{"formula": "elementary step cyclo[C(CH(CH3)2)CHCHC(CH2)CHCH]* + O* -> cyclo[C(C(CH3)2)CHCHC(CH2)CHCH]* + OH* on the Ru(0001) surface", "xc": "harmonic transition-state theory on r2SCAN+rVV10//rev-vdW-DF2", "remark": "the same calculation in rev-vdW-DF2 missed its lab check on barriers", "log10 of the forward rate coefficient in s⁻¹ per surface site at 200 °C, for unit coverages of the reactants": -4.7, "log10 of the forward rate coefficient in s⁻¹ per surface site at 300 °C, for unit coverages of the reactants": -1.6, "log10 of the forward rate coefficient in s⁻¹ per surface site at 400 °C, for unit coverages of the reactants": 0.6, "log10 of the site-normalized backward rate constant in s⁻¹ at unit coverages, 300 °C": 1.7}
{"formula": "bond cleavage in cyclo[C(CCH)CHCHCHCH]* yielding cyclo[C(C)CHCHCHCH]* and CH* on the Mo(110) slab", "xc": "harmonic transition-state theory on RPBE//rev-vdW-DF2", "log10 of the forward rate coefficient in s⁻¹ at 200 °C": 1.6, "log10 of the forward rate coefficient in s⁻¹ at 300 °C": 3.7, "log10 of the forward rate coefficient in s⁻¹ at 400 °C": 5.2, "log10 of the site-normalized backward rate constant in s⁻¹ at unit coverages, 300 °C": 2.2}